According to DFT-LDA, hafnium disulfide (HfS2) in R-3m has a CBM effective mass of 0.51 m_0.

According to r2SCAN meta-GGA, F incorporated on the O sublattice (site 1 of 2) in MoSn2O6 in P42/mnm (1 out of 24) has a unit-cell parameter a of 4.730 Å, a length of lattice vector c of 9.672 Å, a ⟨dNN⟩ (dopant site, 3-fold coordination) of 2.195 Å and a relative change in volume per atom of 0.835 %.

According to DFT (PBEsol), In incorporated on the Bi sublattice in C15 RbBi2 (1 out of 16) (remark: doubtful: the k-mesh, or the interpolation on it, may be too coarse) has a substitution energy of 0.6 eV.

According to HSE06 hybrid DFT, Mn incorporated on the Ti sublattice in TiNb2Al2 in P4/mbm (1 out of 6) has a substitution energy of 0.8 eV.

At the DFT (PBEsol) level, the neutral Ti vacancy in TiHf2C2N in P3m1 (vs. pure elements, 24 atoms/cell) shows an energy of formation of 6.9 eV.

According to HSE06 hybrid DFT, the (11-20) surface of Sc2PAs in P63/mmc (7.5 Å film) has a calculated band-gap energy of 0.4 eV.

According to DFT (PBEsol), the (010) facet of KNaTl2O2 in Cm (5.3-Å-thick slab) has an electron affinity χ of 2.6 eV.

At the DFT (PBEsol) level, the (100) facet of La3Mn2N5 in Immm (7.2-Å-thick slab) (remark: not the ground state) shows an average nearest-neighbor distance of 2.030 Å, an extent of the slab's atomic coordinates along the surface normal of 5.786 Å and a minimum interatomic distance of 1.811 Å.

According to r2SCAN meta-GGA, a neutral N interstitial in VWRh6 in P-6m2 (simulation box of 24 atoms) has a maximum change in position of a host atom of 0.136 Å.

At the r2SCAN meta-GGA level, AgHg2AlTe4 in I-42m shows a formation enthalpy of -0.3 eV atom⁻¹.

At the r2SCAN meta-GGA level, the (100) surface of Ta2SnSe4 in Imm2 (5.1 Å film) shows a surface energy per unit area of 0.7 J/m2.

According to HSE06 hybrid DFT, the (010) facet of CsNa2H2F in Immm (4.6-Å-thick slab) has an ionization potential (IP) of 4.8 eV.

At the DFT-LDA level, a (100) film of CaFeC (slab thickness of about 12 Å, indexed in the ordered cell, Ca atoms nearest the surface replaced with Cd) shows an electronic DOS in a window of about ±0.2 eV centered on the Fermi energy of 0.515 states/eV per atom.

According to HISS, Au substituting for Ta in M-type GdTaO4 in C2/c (1 in 4) has a calculated energy separation between the highest filled and lowest empty states of 3.603 eV, a total spin magnetic moment of the cell of 28 μ_B and a largest on-site spin moment of 6.927 μ_B.

At the r2SCAN meta-GGA level, the neutral Al vacancy (site 3 of 4) in In3GaAl4N8 in Pm (simulation box of 32 atoms) shows an average outward displacement of the defect's nearest neighbors of 0.326 Å and a maximum change in position of a host atom of 0.421 Å.

According to GAM, the (11-20) facet of TiTaZnC in R3m (7.7-Å-thick slab) (remark: doubtful: it includes the strain energy of another functional's geometry) has a surface energy per unit area of 2.5 J/m2.

According to DFT (PBEsol), Na2AgAuTe2 in P-6m2 (remark: without LO-TO splitting) has an ω_max(Γ) of 168 1/cm.

According to HSE06 hybrid DFT, the (001) facet of SrCa2Ir in Cmcm (4.6-Å-thick slab) has a calculated band-gap energy of 0.0 eV.

At the HSE06 hybrid DFT level, P substituting for O (4-fold site) in Ca2SnO4 in Pbam (1 in 16) shows a unit-cell parameter a of 5.841 Å, a lattice constant b of 10.02 Å, a length of lattice vector c of 3.287 Å, a ⟨dNN⟩ (dopant site, 4-fold coordination) of 2.605 Å and a relative change in volume per atom of 5.578 %.

According to SevenNet-0 (machine-learned potential), Zr incorporated on the Ca sublattice in Ca2AgCu3Sn4 in C222 (1 out of 6) has a substitution energy of 1.2 eV.

At the DFT (PBEsol) level, the neutral Hf vacancy in HfTaVC2 in R3m (vs. pure elements, 35 atoms/cell) shows an energy of formation of 5.2 eV.

At the optPBE-vdW level, the (110) facet of Ta2MnRu in P4/mmm (8.7-Å-thick slab) shows a WF of 4.7 eV.

At the r2SCAN meta-GGA level, Co2Zn2SnGe in Amm2 shows a unit-cell parameter a of 4.294 Å, a lattice constant b of 5.378 Å, a length of lattice vector c of 8.095 Å, a crystallographic density Dx of 7.816 g/cc, an average nearest-neighbor distance of 2.435 Å and a mean interatomic distance between germanium and its 10 nearest neighbouring atoms of 2.727 Å.

According to N12, a (110) film of KNa2Sb (thickness ~8 Å, Li replacing the outermost Na atoms) has an electron affinity χ of 2.9 eV.